First-principles data

According to HISS, Zr6N6Te2S (space group P-31m, #162) (remark: doubtful: the cell and its end members may not have kept one structure) has an excess enthalpy over a mechanical mixture of P-3m1 Zr2N2Te and P-3m1 Zr2N2S of 39.42 meV atom⁻¹.